r²SCAN predicts that Fe substituting for Pd in PdIn (space group Pm-3m) (6.25% Fe) (remark: doubtful) has a net spin magnetization integrated over the cell of 2.635 μB.
HSE06 predicts that Vac_O^0 (site 1 of 5) in Lu2GeSiO7 (space group Cm, No. 8) (supercell size: 33 atoms, reference: pure elements) has a defect formation energy of 4.17 eV.
r²SCAN gives ordered inverse spinel Zn2TiO4 a calculated largest Eg near the Fermi energy of 2.787 eV and a calculated occupied-unoccupied gap of 2.787 eV. As measured, Zn2TiO4 (cubic inverse spinel, Fd-3m) has an optical gap of 3.56 eV (direct Tauc plot, phase assigned within multiphase powder, diffuse reflectance Tauc plot).
PET-OMat-S (machine-learned potential) gives In4Al3GaN2As6 (space group Cm, No. 8) a K0 of 66 GPa.
r2SCAN+rVV10+SOC gives Ti3Ru2Pt (101) (space group P4/mmm, No. 123) (11.7 Å thick layer) a surface energy σ of 2.83 J m⁻².
r²SCAN gives Pt5Al (110) (space group P4/mmm, No. 123) (7.9 Å thick layer) a calculated energy band gap of 0.00 eV.
HSE06 gives Ti2PdN (11-20) (space group R-3m, No. 166) (7.3 Å thick layer) a calculated energy band gap of 0.00 eV.
r²SCAN gives Ru_Rh (11-fold site) in SrRh6Sb3As (space group P-6m2, No. 187) (1 in every 18 substituted) a lattice parameter a of 7.512 Å, a cell parameter along the c axis of 3.989 Å, an average bond length at the dopant site (11 nearest neighbors) of 2.866 Å and a relative change in mean atomic volume of -0.085 %.
HSE06 gives RuCoGaGe (110) (space group F-43m, No. 216) (8.3 Å thick layer) (remark: doubtful: it includes the strain energy of another functional's geometry) a surface energy σ of 1.33 J m⁻².
PET-MAD-S 1.6 (machine-learned potential) gives SnPbCd8Se2Te8 (space group Cmmm, No. 65) a K0 of 49 GPa.
r²SCAN predicts that Ti5V7 (space group P-3m1, No. 164) has a lattice parameter a of 5.029 Å, a cell parameter along the c axis of 8.222 Å, a mass density of 5.495 g/cm³, a mean nearest-neighbour distance of 2.600 Å and a smallest interatomic separation of 2.414 Å.
r²SCAN predicts that HfTaCN (11-20) (space group R-3m, No. 166) (6.3 Å thick layer) has an electronic DOS in a window of about ±0.2 eV centered on the Fermi energy of 0.398 states/eV per atom.